| Formula | Space group | Case | Method | Remark | Result | experimental value |
|---|---|---|---|---|---|---|
| marcasite-type FeP2 | Pnnm | - | r²SCAN + SOC | The undoped crystal's own electrons and holes change the coefficient by 10 μV/K or more up to 10¹⁹ per cm³ at 600 K and up to 10²⁰ at 900 K, and the second set's often at heavier doping and lower temperature too. Those values, of which some even have their sign reversed, hang on the gap, and on giving electrons and holes the same relaxation time. r2SCAN usually makes a gap too narrow. HSE06 gives these bands a gap of 1.54 eV | 600 K intrinsic carrier concentration 9.2e+17 per cm³; 900 K intrinsic carrier concentration 1.6e+19 per cm³ | - |
| P2 S8 Sr3 | R$\bar{3}$c, rhombohedral | - | r²SCAN+rVV10 | - | rms displacement of Sr along c at 298 K 0.124 Å; rms thermal displacement of Sr atoms normal to the c axis at 298 K 0.138 Å; rms displacement of P along c at 298 K 0.115 Å; rms thermal displacement of P atoms normal to the c axis at 298 K 0.127 Å; rms displacement of S along c at 298 K 0.131 Å; rms thermal displacement of S atoms normal to the c axis at 298 K 0.139 Å | - |
| type-I clathrate Si | - | - | DFT (r2SCAN) | without LO-TO splitting | top zone-centre optical mode 484 cm-1 | Si (diamond, Fd-3m): highest zone-centre phonon = 519.5 cm⁻¹ (Raman) |
| Mn2 Ni1 O6 Sn1 | P1, triclinic | - | r²SCAN+U and HSE06 | - | wavenumber of the highest-lying longitudinal polar phonon 722 cm-1 | - |
| Cl1 N1 Th1 | P4/nmm, tetragonal | 300 K | DFT (r2SCAN) | - | median mean free path of heat-carrying phonons 15 nm; κ-weighted median phonon speed 2.5 km s⁻¹; median heat-carrier lifetime 7.6 ps | - |
| Pb2CdTeO6 | C2/c | - | DFT (r2SCAN) | - | avg. on-site spring constant k of Pb 96 N/m; avg. on-site spring constant k of Cd 125 N/m; avg. on-site spring constant k of Te 656 N/m; avg. on-site spring constant k of O 171 N/m | - |
| Ba2 S6 Ti1 Zr1 | R$\bar{3}$m, rhombohedral | negative charge carriers (e⁻) | r²SCAN + SOC | The undoped crystal's own electrons and holes change the coefficient by 10 μV/K or more up to 10¹⁸ per cm³ at 300 K, up to 10¹⁹ at 600 K and up to 10²⁰ at 900 K, and the second set's often at heavier doping and lower temperature too. Those values hang on the gap, and on giving electrons and holes the same relaxation time. r2SCAN usually makes a gap too narrow. HSE06 gives these bands a gap of 0.64 eV | absolute Seebeck coefficient S(T = 900 K) at doping level N = 1e+18 cm⁻³ -61 μV/K; absolute Seebeck coefficient S(T = 900 K) at doping level N = 1e+19 cm⁻³ -96 μV/K; absolute Seebeck coefficient S(T = 900 K) at doping level N = 1e+20 cm⁻³ -160 μV/K; absolute Seebeck coefficient S(T = 900 K) at doping level N = 1e+21 cm⁻³ -90 μV/K | - |
| O32 V1 Zr15 | P1, triclinic | - | r²SCAN+U and HSE06 | signs depend on the cell's orientation | piezoelectric coefficient d$_{11}$ -0.4 pC/N; piezoelectric coefficient d$_{12}$ 0.0 pC/N; piezoelectric coefficient d$_{13}$ -0.3 pC/N; piezoelectric coefficient d$_{14}$ -1.5 pC/N; piezoelectric coefficient d$_{15}$ 1.8 pC/N; piezoelectric coefficient d$_{16}$ -2.1 pC/N | - |
| Ba2 Bi2 O2 Se3 | C2/m, monoclinic | - | r²SCAN and r²SCAN+rVV10 | - | wavenumber of the highest-lying longitudinal polar phonon 569 cm-1 | - |
| Ca2 O6 W1 Zr1 | P2$_{1}$/c, monoclinic | - | r²SCAN+U | - | per-axis rms displacement of Ca atoms from equilibrium at 298 K 0.085 Å; per-axis rms displacement of Zr atoms from equilibrium at 298 K 0.058 Å; per-axis rms displacement of W atoms from equilibrium at 298 K 0.053 Å; per-axis rms displacement of O atoms from equilibrium at 298 K 0.084 Å | - |
| γ-Sn$_{3}$N$_{4}$ | - | - | r²SCAN + SOC | The undoped crystal's own electrons and holes change the coefficient by 10 μV/K or more up to 10¹⁹ per cm³ at 900 K, and the second set's often at heavier doping and lower temperature too. Those values, of which some even have their sign reversed, hang on the gap, and on giving electrons and holes the same relaxation time. r2SCAN usually makes a gap too narrow. HSE06 gives these bands a gap of 1.64 eV | intrinsic thermopower at 600 K -584 μV/K; intrinsic thermopower at 900 K -364 μV/K | - |
| Sb2 Sn2 Te5 | P$\bar{3}$m1, trigonal | negative charge carriers (e⁻) | r²SCAN + SOC | The undoped crystal's own electrons and holes change the coefficient by 10 μV/K or more up to 10¹⁸ per cm³ at 300 K, up to 10¹⁹ at 600 K and up to 10²⁰ at 900 K, and the second set's often at heavier doping and lower temperature too. Those values, of which some even have their sign reversed, hang on the gap, and on giving electrons and holes the same relaxation time. r2SCAN usually makes a gap too narrow. HSE06 gives these bands a gap of 0.15 eV | absolute Seebeck coefficient S(T = 300 K) at doping level N = 1e+18 cm⁻³ -90 μV/K; absolute Seebeck coefficient S(T = 300 K) at doping level N = 1e+19 cm⁻³ -159 μV/K; absolute Seebeck coefficient S(T = 300 K) at doping level N = 1e+20 cm⁻³ -60 μV/K; absolute Seebeck coefficient S(T = 300 K) at doping level N = 1e+21 cm⁻³ -50 μV/K | - |
| Ge2 Na2 O7 Zr1 | P$\bar{1}$, triclinic | - | DFT (r2SCAN) | without LO-TO splitting | top zone-centre optical mode 926 cm-1 | - |
| Hf1 O4 Zr1 | P4/nbm, tetragonal | - | DFT (r2SCAN) | has imaginary modes; without LO-TO splitting | top zone-centre optical mode 720 cm-1 | - |
| La4 N2 Te3 | Pnma, orthorhombic | - | r²SCAN+rVV10 | - | avg. on-site spring constant k of La 144 N/m; avg. on-site spring constant k of N 142 N/m; avg. on-site spring constant k of Te 71 N/m | - |
| BaSrZn2O2Se2 | P3m1 | - | DFT (r2SCAN) | signs depend on the cell's orientation | second-order nonlinear coefficient d$_{33}$ 5.42 pm/V; second-order nonlinear coefficient d$_{22}$ -1.94 pm/V; second-order nonlinear coefficient d$_{31}$ -0.19 pm/V | - |